Calculated properties

Q: What does HSE06 on r2SCAN geometries give for an O atom (neighbours Ga at 1.86 Å (which has 4 O), Zn at 2.03 Å (5 O), In at 2.20 Å (6 O), In at 2.31 Å (6 O); 3.73 Å from the defect) at an O vacancy holding one H (charge +1; as H on metal; the missing O was bonded to 1 In, 2 Ga and 1 Zn; nearest metals Zn at 2.0 Å, Ga at 2.2 Å, In at 2.3 Å, Zn at 3.3 Å and Ga at 3.4 Å) in amorphous InGaZnO$_4$ (a-InGaZnO$_4$) (remark: such values missed their lab check; a learned potential made the glass; includes a lasting rearrangement of the glass)?
A: The quadrupole coupling C_Q of ¹⁷O is -3.74 MHz and the field-gradient asymmetry η is 0.72.

Q: What does LAK on r2SCAN geometries give for an O atom (bonded to 2 In and 1 Ga; 2.89 Å from the defect) at an O vacancy (charge 0; the missing O was bonded to 1 In, 1 Ga and 1 Zn; nearest metals Ga at 1.6 Å, Zn at 1.8 Å, In at 2.0 Å, Zn at 3.4 Å and Ga at 3.5 Å) in amorphous InGaZnO_x (In/Ga/Zn molar ratio 1/2/1) (remark: such values missed their lab check; a learned potential made the glass)?
A: The quadrupole coupling C_Q of ¹⁷O is 4.73 MHz.

Task: estimate the HSE06 on r2SCAN geometries result for an O atom (bonded to 4 In at 2.12 to 2.30 Å) (the lower in coupling of 2 such) in amorphous InGaZnO_x (In/Ga/Zn molar ratio 10/1/1) (defect-free quenched configuration #4) (remark: such values missed their lab check; a learned potential made the glass).
Answer: quadrupole coupling C_Q of ¹⁷O 1.45 MHz

Task: estimate the HSE06 on r2SCAN geometries result for an O atom (bonded to 3 In; 1.74 Å from the defect) at interstitial H (charge +1; as a hydroxyl; nearest metals Zn at 2.4 Å, In at 2.5 Å, In at 2.8 Å, In at 3.0 Å and In at 3.1 Å) in amorphous InGaZnO_x (In/Ga/Zn molar ratio 5/1/3) (remark: such values missed their lab check; a learned potential made the glass).
Answer: quadrupole coupling C_Q of ¹⁷O -3.54 MHz

Task: estimate the HSE06 on r2SCAN geometries result for an O atom (bonded to 2 In and 2 Zn; 3.53 Å from the defect) at an O vacancy (charge +2; the missing O was bonded to 2 In and 2 Zn; nearest metals Zn at 2.2 Å, Zn at 2.4 Å, In at 2.5 Å, In at 2.7 Å and Ga at 2.9 Å) in amorphous InGaZnO_x (In/Ga/Zn molar ratio 2/1/1) (remark: such values missed their lab check; a learned potential made the glass; includes a lasting rearrangement of the glass).
Answer: quadrupole coupling C_Q of ¹⁷O -2.64 MHz

Q: What does LAK on r2SCAN geometries give for an O atom (bonded to 1 In and 2 Ga at 1.90 to 2.15 Å) in amorphous indium-gallium oxide (1:2 In:Ga) (defect-free quenched configuration #2) (remark: such values missed their lab check; a learned potential made the glass)?
A: The quadrupole coupling C_Q of ¹⁷O is 3.05 MHz.

Q: What does LAK on r2SCAN geometries give for an O atom (bonded to 4 In; 3.08 Å from the defect) at interstitial H (charge -1; as H on metal; nearest metals In at 1.9 Å, In at 1.9 Å, Zn at 2.8 Å, Zn at 2.9 Å and In at 3.1 Å) in amorphous In-Zn oxide (In:Zn = 5:1) (remark: such values missed their lab check; a learned potential made the glass; usually not the lowest form at this charge; includes a lasting rearrangement of the glass)?
A: The quadrupole coupling C_Q of ¹⁷O is 2.67 MHz.

Task: estimate the LAK on r2SCAN geometries result for an O atom (bonded to 1 In, 1 Ga and 2 Zn; 3.08 Å from the defect) at interstitial H (charge -1; as H on metal; nearest metals In at 1.7 Å, In at 3.1 Å, In at 3.3 Å, Ga at 3.6 Å and Zn at 3.7 Å) in amorphous InGaZnO_x (In/Ga/Zn molar ratio 3/1/2) (remark: such values missed their lab check; a learned potential made the glass; usually not the lowest form at this charge).
Answer: quadrupole coupling C_Q of ¹⁷O 2.07 MHz

Q: What does DFT-r2SCAN give for an O atom (bonded to 3 In; 3.06 Å from the defect) at interstitial H (charge -1; as a hydroxyl; nearest metals In at 2.5 Å, In at 2.8 Å, In at 2.8 Å, In at 3.1 Å and In at 3.4 Å) in amorphous indium-zinc oxide (2:1 In:Zn) (remark: such values missed their lab check; a learned potential made the glass; metals trap two of the electrons, and in HSE06 such forms are almost never as stable as charge +1; includes a lasting rearrangement of the glass)?
A: The quadrupole coupling C_Q of ¹⁷O is 3.29 MHz and the field-gradient asymmetry η is 0.41.

Task: estimate the HSE06 on r2SCAN geometries result for an O atom (bonded to 3 In and 1 Zn; 2.99 Å from the defect) at interstitial H (charge -1; as a hydroxyl; nearest metals Zn at 2.5 Å, In at 2.5 Å, In at 2.5 Å, In at 2.7 Å and Zn at 2.9 Å) in amorphous In-Ga-Zn oxide (In:Ga:Zn = 4:2:3) (remark: such values missed their lab check; a learned potential made the glass; it may ionize in a larger cell; metals trap two of the electrons, and in HSE06 such forms are almost never as stable as charge +1; the sign means little, as η is near 1).
Answer: quadrupole coupling C_Q of ¹⁷O -2.38 MHz

Task: estimate the HSE06 on r2SCAN geometries result for an O atom (bonded to 2 In and 1 Zn; to 2 In and 2 Zn without the defect; 3.52 Å from the defect) at interstitial H (charge +1; as a hydroxyl; nearest metals Zn at 2.3 Å, In at 2.3 Å, Zn at 2.4 Å, Ga at 2.7 Å and Zn at 3.0 Å) in amorphous InGaZnO_x (In/Ga/Zn molar ratio 2/1/3) (remark: such values missed their lab check; a learned potential made the glass).
Answer: quadrupole coupling C_Q of ¹⁷O -3.36 MHz

Q: What does DFT-r2SCAN give for an O atom (bonded to 1 In, 1 Ga and 2 Zn; 2.74 Å from the defect) at interstitial H (charge -1; as a hydroxyl; nearest metals Ga at 2.4 Å, Ga at 2.4 Å, In at 2.6 Å, In at 2.6 Å and Ga at 3.0 Å) in amorphous InGaZnO_x (In/Ga/Zn molar ratio 1/3/2) (remark: such values missed their lab check; a learned potential made the glass; it may ionize in a larger cell; metals trap two of the electrons, and in HSE06 such forms are almost never as stable as charge +1)?
A: The quadrupole coupling C_Q of ¹⁷O is -3.13 MHz and the field-gradient asymmetry η is 0.59.

Q: What does HSE06 on r2SCAN geometries give for an O atom (bonded to 3 In; to 4 In without the defect; 2.84 Å from the defect) at an O vacancy holding one H (charge -1; as H on metal; the missing O was bonded to 3 In; nearest metals In at 1.8 Å, In at 1.9 Å, In at 2.2 Å, In at 3.5 Å and In at 3.5 Å) in amorphous In$_2$O$_3$ (a-In$_2$O$_3$) (remark: such values missed their lab check; a learned potential made the glass; it may ionize in a larger cell; metals trap two of the electrons, and in HSE06 such forms are almost never as stable as charge +1)?
A: The quadrupole coupling C_Q of ¹⁷O is 5.23 MHz.

Task: estimate the DFT-r2SCAN result for an O atom (bonded to 1 In, 1 Ga and 2 Zn; 2.92 Å from the defect) at an O vacancy holding one H (charge +1; as H on metal; the missing O was bonded to 2 In and 1 Zn; nearest metals In at 1.8 Å, Zn at 1.9 Å, In at 2.1 Å, In at 3.3 Å and Zn at 3.4 Å) in amorphous In-Ga-Zn oxide (In:Ga:Zn = 3:1:1) (remark: such values missed their lab check; a learned potential made the glass; includes a lasting rearrangement of the glass).
Answer: quadrupole coupling C_Q of ¹⁷O -3.41 MHz and field-gradient asymmetry η 0.17

Task: estimate the HSE06 on r2SCAN geometries result for an O atom (bonded to 2 In and 2 Zn at 1.96 to 2.24 Å) in amorphous indium-zinc oxide (1:2 In:Zn) (defect-free quenched configuration #1) (remark: such values missed their lab check; a learned potential made the glass).
Answer: quadrupole coupling C_Q of ¹⁷O 3.47 MHz

Task: estimate the r2SCAN with semicore states result for an O atom (bonded to 2 In and 2 Zn at 1.92 to 2.24 Å) in amorphous indium-zinc oxide (1:3 In:Zn) (defect-free quenched configuration #2) (remark: such values missed their lab check; a learned potential made the glass).
Answer: quadrupole coupling C_Q of ¹⁷O 1.90 MHz